First-principles data

* TiO2(B) [C2/m], (001) surface, 12.4 Å film: Buckingham (force field) surface energy 1.0 J/m^2 [measured: TiO2 (rutile, P42/mnm): mean surface energy = 2.2 J/m² (calorimetry)]
* Al7InP3As2Sb3 [Pm]: PET-OMAD-S (machine-learned potential) enthalpy of formation -0.3 eV per atom
* Al5 P3 Sb2 [#119]: DFT (PBE) CBM effective mass 0.25 m0
* K-Co-In compound KCo<sub>2</sub>In<sub>9</sub> [#191], neutral vacant In site (2-fold site), 24-atom supercell, referenced to the pure elements: DFT (PBEsol) (remark: doubtful: it includes the strain energy of another functional's geometry) formation enthalpy 2.0 eV
* Zr-Ni compound Zr<sub>2</sub>Ni [#140], (101)-oriented surface, d<sub>slab</sub> = 4.0 Å: DFT (PBE) workfunction 3.5 eV
* Pt-Au compound PtAu [#166], (10-10)-oriented surface, d<sub>slab</sub> = 4.9 Å: DFT (PBEsol) average nearest-neighbor distance 2.659 Å, vertical distance between the film's topmost and bottommost nuclei 3.228 Å, minimum atomic pair distance r<sub>min</sub> 2.624 Å
* Ge1 Ru2 Si1 [#4], (001)-oriented surface, d<sub>slab</sub> = 9.5 Å: DFT (PBEsol) average nearest-neighbor distance 2.392 Å, vertical distance between the film's topmost and bottommost nuclei 8.589 Å, minimum atomic pair distance r<sub>min</sub> 2.312 Å
* As1 Ga1 In2 P2 [#156], Ge on the As site, substitution level 1/4: PW91 (remark: doubtful) total magnetic moment per cell 0.000 Bohr magnetons, highest spin magnetic moment among all atomic sites 0.000 Bohr magnetons
* potassium yttrium tetrafluoride, (11-20)-cut slab, thickness: approx. 8 Å, indexing: ordered cell, substitution: Cs for outermost K: DFT (LDA) electron affinity (EA) 1.4 eV
* barium strontium titanium oxide Ba<sub>2</sub>SrTi<sub>3</sub>O<sub>9</sub> [#99], neutral vacant O site (site 2 of 6), 30-atom supercell, referenced to the pure elements: DFT (r2SCAN) (remark: doubtful: it includes the strain energy of another functional's geometry) formation enthalpy 5.8 eV
* BaZrGe2 [Pmn21], (100) surface, 7.8 Å film: DFT (PBEsol) electronic density of states near the Fermi level (within about 0.2 eV) 0.484 states/eV per atom
* zirconium tin sulfide ZrSn<sub>2</sub>S<sub>6</sub>, Sb on the Sn site in a sheet, substitution level 1/6: revPBE (remark: doubtful: it includes the strain energy of another functional's geometry) energy of substitution 0.6 eV
* InI [Cmcm], (010) surface, 6.2 Å film: DFT (PBEsol) surface energy 0.1 J/m^2
* GaAlAsSb [P3m1], (11-20) surface, 4.2 Å film: DFT (LDA) ionization potential 5.6 eV
* Sb2 Sn1 Te4 [#166], neutral vacant Sn site, 28-site supercell: rev-vdW-DF2 mean outward displacement of first-shell atoms from the defect site -0.060 Å, max. displacement of host atoms 0.277 Å
* In2 S1 Se1 [#187], Si on the In site (next to 1 In and 3 Se), +0.8% equibiaxial strain parallel to (0001), Si doping level 25%: DFT (PBEsol) (remark: doubtful) total magnetic moment per cell 0.266 Bohr magnetons, highest spin magnetic moment among all atomic sites 0.066 Bohr magnetons